formula	case	functional	remark	result
otherwise H-passivated Si(001)-2×1 surface with non-rebonded SB steps	reaction SiH3CH3(g) → SiH2CH3* + H* (dissociative adsorption) at two neighbouring atoms of a step's edge (bare Si and bare Si), cell cross-section 4.73 nm² parallel to the surface	r²SCAN+rVV10	-	zero-point correction to the activation barrier (from the adsorbed state) -0.04 eV; zero-point correction to the transition-state energy (relative to the separated reactants) -0.02 eV; zero-point correction to the adsorption energy before reaction 0.02 eV; zero-point correction to the reaction energy (from the separated reactants to the product) 0.05 eV
bare Ge(100), with buckled dimers (p(2×2))	etch step CH3F(g) → CH3 (on 1 Ge) + F (on 1 Ge) (CH3F breaking its C-F bond), 1.28 nm² cell	r²SCAN+rVV10	-	zero-point correction to the activation barrier (from the adsorbed state) -0.06 eV; zero-point correction to the transition-state energy (relative to the separated reactants) -0.02 eV; zero-point correction to the adsorption energy before reaction 0.04 eV; zero-point correction to the reaction energy (from the separated reactants to the product) -0.02 eV
clean ZnO(10-10) (wurtzite)	reaction MoO2Cl2 → MoO2Cl* + Cl* (dissociative adsorption), cell cross-section 1.34 nm² parallel to the surface	r²SCAN+rVV10	-	zero-point correction to the activation barrier (from the adsorbed state) 0.00 eV; zero-point correction to the transition-state energy (relative to the separated reactants) 0.02 eV; zero-point correction to the adsorption energy before reaction 0.02 eV; zero-point correction to the reaction energy (from the separated reactants to the product) 0.03 eV
adsorbate-free Si(001)-(2×1) with one Ge atom immediately below the reaction site	reaction BH3(g) → BH2* + H* (dissociative adsorption) at the two atoms of one dimer (bare Si and bare Si), cell cross-section 2.36 nm² parallel to the surface	r²SCAN+rVV10	-	zero-point correction to the activation barrier (from the adsorbed state) -0.04 eV; zero-point correction to the transition-state energy (relative to the separated reactants) 0.06 eV; zero-point correction to the adsorption energy before reaction 0.10 eV; zero-point correction to the reaction energy (from the separated reactants to the product) 0.07 eV
α-cristobalite SiO2(101) slab terminated by 4.9 single Si–OH groups per nm² of surface	etch step (*O)2SnF2 + H2O(g) → (*O)SnF2(OH) + *OH (H2O breaking the Sn-O back bond; once the site has reacted with 1 HF; Sn in place of the reacting Si atom; the site also has a dative bond to *OH), computational cell spanning 1.63 nm² in the surface plane	r²SCAN+rVV10	the saddle covers only part of the step	zero-point correction to the activation barrier (from the adsorbed state) -0.10 eV; zero-point correction to the transition-state energy (relative to the separated reactants) 0.01 eV
uncovered Mo(110) surface	reaction MoCl3* → MoCl2* + Cl* (further dissociation; following MoCl5 → MoCl4* + Cl* and then MoCl4* → MoCl3* + Cl*; the grafted Mo is bonded to three Mo of the surface), cell cross-section 1.12 nm² parallel to the surface	r²SCAN+rVV10	-	zero-point correction to the activation barrier -0.02 eV; zero-point correction to the reaction energy 0.00 eV
amorphous InGaZnO4 with 6.9×10¹⁴ OH/cm²	reaction O-H* + MoO2Cl2 → O-MoO2Cl* + HCl (first ligand exchange), cell cross-section 1.16 nm² parallel to the surface	r²SCAN+rVV10	one patch of a glass that a learned potential made	zero-point correction to the activation barrier (from the adsorbed state) -0.15 eV; zero-point correction to the transition-state energy (relative to the separated reactants) -0.11 eV; zero-point correction to the adsorption energy before reaction 0.04 eV; zero-point correction to the reaction energy (from the separated reactants to the separated products) -0.11 eV
Co(0001) with its terrace covered by 1.2 I per nm²	etch step *CoI + *I → CoI2(g) (the Co is an adatom, and takes I from the terrace), simulation cell with a 0.84 nm² cross-section parallel to the surface	r²SCAN+rVV10	-	zero-point correction to the activation barrier 0.00 eV
Ag (111) surface, no adsorbates	etch step HCl(g) → Cl (on 3 Ag) + H (on 3 Ag) (HCl breaking its H-Cl bond), simulation cell with a 1.15 nm² cross-section parallel to the surface	r²SCAN+rVV10	-	zero-point correction to the activation barrier (from the adsorbed state) -0.10 eV; zero-point correction to the transition-state energy (relative to the separated reactants) -0.11 eV; zero-point correction to the adsorption energy before reaction 0 eV; zero-point correction to the reaction energy (from the separated reactants to the product) -0.01 eV
2×1-reconstructed clean Ge(001)	reaction BH3(g) → BH2* + H* (dissociative adsorption; BH2 goes to the B atom and H to the Ge atom) at the two atoms of one dimer (bare Ge and bare B), cell cross-section 2.56 nm² parallel to the surface	r²SCAN+rVV10	the saddle covers only a later part of the step	zero-point correction to the activation barrier (from the adsorbed state) -0.08 eV; zero-point correction to the transition-state energy (relative to the separated reactants) 0.05 eV
uncovered Cu(111) surface	reaction Ti(NMe2)4 → Ti(NMe2)3* + NMe2* (dissociative adsorption), cell cross-section 0.88 nm² parallel to the surface	r²SCAN+rVV10	crowded by its periodic images	zero-point correction to the activation barrier (from the adsorbed state) -0.04 eV; zero-point correction to the transition-state energy (relative to the separated reactants) -0.03 eV
clean GaN(10-10) surface under +3.0% in-plane strain	reaction NH3(g) → NH2* + H* (dissociative adsorption; NH2 goes to the Ga atom and H to the N atom) at two bonded surface atoms (bare Ga and bare N), cell cross-section 1.40 nm² parallel to the surface	r²SCAN+rVV10	-	zero-point correction to the activation barrier (from the adsorbed state) -0.15 eV; zero-point correction to the transition-state energy (relative to the separated reactants) -0.02 eV; zero-point correction to the adsorption energy before reaction 0.13 eV; zero-point correction to the reaction energy (from the separated reactants to the product) 0.07 eV